{"formula": "amorphous SiO2 with 4.1×10¹⁴ OH/cm²", "case": "reaction O-[C3H9Si]* + Cu(dmap)2 → O-Cu(dmap)* + [C3H9Si]dmap (Cu(dmap)2 = bis(1-dimethylamino-2-propoxo)copper) at a full inhibitor layer of (dimethylamino)trimethylsilane (bound by SiMe3(NMe2) + H* → SiC3H9* + C2H7N; 2.8 per nm²), A = 1.45 nm² per cell", "xc": "r2SCAN+rVV10", "remark": "not checked against measurements; an unconfirmed saddle; crowded by its periodic images; one patch of a glass that a learned potential made; the slab has a lower form", "Ea from the adsorbed state [eV]": 2.37}
{"formula": "pristine TiN(100)", "case": "reaction C12H28NSi* + H2 → SiMe2(nOct)(NMe2) + H* at a full inhibitor layer of (dimethylamino)dimethyl(octyl)silane (bound by SiMe2(nOct)(NMe2) → SiC12H28N* + ½ H2; 1.1 per nm²), A = 1.78 nm² per cell", "xc": "r2SCAN+rVV10", "remark": "this method missed its lab check on layers' densities and losses; crowded by its periodic images; the reference surface relaxed to a lower form", "Ea from the adsorbed state [eV]": 0.67, "saddle-point energy relative to the isolated reactants [eV]": 0.57}
{"formula": "amorphous HfO2 with 6.7 OH per nm²", "case": "reaction O-H* + Y(MeCp)3 → O-Y(MeCp)2* + MeCpH (Y(MeCp)3 = tris(methylcyclopentadienyl)yttrium), 1.19 nm² cell", "xc": "optB88-vdW//r2SCAN+rVV10", "remark": "r2SCAN+rVV10 missed its lab check on barriers; a lower path may exist; crowded by its periodic images; one patch of a glass that a learned potential made", "Ea from the adsorbed state [eV]": 0.50}
{"formula": "W (110), bare", "case": "reaction C11H26NSi* + H2O → C11H27NSi + OH* at a full inhibitor layer of (dimethylamino)dimethyl(octyl)silane (bound by SiMe2(nOct)(NMe2) → SiC11H26N* + CH3*; 1.3 per nm²), A = 1.48 nm² per cell", "xc": "rev-vdW-DF2//r2SCAN+rVV10", "remark": "r2SCAN+rVV10 missed its lab check on layers' densities and losses; crowded by its periodic images; the products lie above the transition state", "Ea from the adsorbed state [eV]": 0.56, "saddle-point energy relative to the isolated reactants [eV]": 0.36}
{"formula": "β-phase Si3N4 (0001) facet with areal densities [Si-H] = 6.0 nm⁻² and [NH] = 6.0 nm⁻²", "case": "reaction Si-H* + HfCp(NMe2)3 → Si-NMe2* + HfH(C5H5)(NMe2)2 (HfCp(NMe2)3 = (cyclopentadienyl)tris(dimethylamido)hafnium), A = 1.50 nm² per cell", "xc": "r2SCAN+rVV10", "remark": "this method missed its lab check on barriers", "Ea from the adsorbed state [eV]": 1.67, "saddle-point energy relative to the isolated reactants [eV]": 0.90}